DFT results

Calculations on cubic perovskite RbCoF₃ with revPBE yield a highest Γ-point phonon frequency including LO-TO splitting of 381 cm⁻¹.

With r²SCAN+D4, we obtain for rock-salt PbSe [Fm-3m] a highest Γ-point phonon frequency including LO-TO splitting of 146 cm⁻¹ and a long-wavelength LO phonon frequency ω_LO of 146 cm⁻¹. In the lab, it shows a zone-centre LO phonon of 133 cm⁻¹ (NaCl type, 300 K).

Calculations on MnWO4 [P2/c] with r²SCAN+D4 (remark: with HSE06's ε∞) yield a highest Γ-point phonon frequency including LO-TO splitting of 883 cm⁻¹.

With HSE06+D3, we obtain for wolframite NiWO₄ (remark: D3 may have made this false) a highest Γ-point phonon frequency including LO-TO splitting of 934 cm⁻¹.

With BLYP, we obtain for K₂CrO₄ [Pnma, #62] (remark: it relaxed far from the starting structure) a highest Γ-point phonon frequency including LO-TO splitting of 933 cm⁻¹.

With RPBE, we obtain for brucite (Mg(OH)₂) (remark: it relaxed far from the starting structure) a highest Γ-point phonon frequency including LO-TO splitting of 3794 cm⁻¹.

With r²SCANh, we obtain for 1T-ZrS₂ a highest Γ-point phonon frequency including LO-TO splitting of 355 cm⁻¹.

With r²SCAN0, we obtain for Ag2MoO4 [Fd-3m] a highest Γ-point phonon frequency including LO-TO splitting of 937 cm⁻¹.

With optB86b-vdW, we obtain for alpha-Sn (remark: the same as without the splitting, since it has no polar mode) a highest Γ-point phonon frequency including LO-TO splitting of 177 cm⁻¹. In experiments on Sn (Fd-3m), the zone-centre LO phonon is 197 cm⁻¹ (α-Sn, diamond structure, degenerate with TO).

With PBE+U, we obtain for wulfenite (PbMoO₄) [I4₁/a, #88] a highest Γ-point phonon frequency including LO-TO splitting of 864 cm⁻¹.

Calculations on Li₂GeO₃ [Cmc2₁, #36] with RPBE yield a highest Γ-point phonon frequency including LO-TO splitting of 835 cm⁻¹.

Calculations on perovskite NdGaO₃ with revPBE+D3 yield a highest Γ-point phonon frequency including LO-TO splitting of 661 cm⁻¹.

Calculations on LiH [Fm3̄m, #225] with PBE yield a highest Γ-point phonon frequency including LO-TO splitting of 1080 cm⁻¹ and a long-wavelength LO phonon frequency ω_LO of 1080 cm⁻¹. Measurements on LiH (Fm-3m) find a zone-centre LO phonon of 1120 cm⁻¹ (natural Li, infrared reflectivity).

With r²SCAN+D4, we obtain for rutile MnF₂ (remark: with HSE06's ε∞) a highest Γ-point phonon frequency including LO-TO splitting of 511 cm⁻¹.

Calculations on rock-salt CaO [Fm-3m] with HSEsol yield a highest Γ-point phonon frequency including LO-TO splitting of 580 cm⁻¹ and a long-wavelength LO phonon frequency ω_LO of 580 cm⁻¹. Measurements on it find a zone-centre LO phonon of 577 cm⁻¹.

Calculations on Ta2AlC MAX phase [P63/mmc] with RPBE (remark: the same as without the splitting, since it is a metal in RPBE) yield a highest Γ-point phonon frequency including LO-TO splitting of 650 cm⁻¹.

With r²SCANh, we obtain for cubic BAs [F4̄3m, #216] a highest Γ-point phonon frequency including LO-TO splitting of 713 cm⁻¹ and a long-wavelength LO phonon frequency ω_LO of 713 cm⁻¹. As measured, it has a zone-centre LO phonon of 714 cm⁻¹ (zinc blende, Raman scattering).

With revTPSS, we obtain for Be [P63/mmc] (remark: the same as without the splitting, since it has no polar mode) a highest Γ-point phonon frequency including LO-TO splitting of 712 cm⁻¹.

With r²SCAN0, we obtain for sulvanite Cu₃VS₄ a highest Γ-point phonon frequency including LO-TO splitting of 486 cm⁻¹.

With rVV10, we obtain for MgFe₂O₄ [Imma, #74] (remark: the same as without the splitting, since it is a metal in rVV10) a highest Γ-point phonon frequency including LO-TO splitting of 607 cm⁻¹.

Calculations on anosovite-type Ta₃N₅ with PBEsol, harmonic, on the crystal relaxed again in that yield a highest Γ-point phonon frequency including LO-TO splitting of 935 cm⁻¹.

Calculations on YAG (Y3Al5O12) [Ia-3d] with PBE yield a highest Γ-point phonon frequency including LO-TO splitting of 830 cm⁻¹.

With r²SCAN+rVV10, we obtain for rock-salt YbS [Fm-3m] (remark: the same as without the splitting, since it is a metal in r²SCAN+rVV10) a highest Γ-point phonon frequency including LO-TO splitting of 236 cm⁻¹. Experimentally, it has a zone-centre LO phonon of 276 cm⁻¹ (77 K, IR).

Calculations on spinel HgCr₂S₄ with optB88-vdW (remark: the same as without the splitting, since it is a metal in optB88-vdW) yield a highest Γ-point phonon frequency including LO-TO splitting of 370 cm⁻¹.